| compound | symmetry | theory | electron effective mass for density of states calculations [m0] | conduction band effective density of states N_c at 300 K [per cm³] | spacing of the two lowest CBs [eV] | effective mass (holes) [m0] | DOS effective mass m*_DOS (holes) [m0] | hole effective density of states (Nv) at 300 K [per cm³] |
|---|---|---|---|---|---|---|---|---|
| AcBi2O4At | P4/mmm | r²SCAN | 0.22 | 2.6e+18 | 1.72 | 0.61 | 2.7 | 1.1e+20 |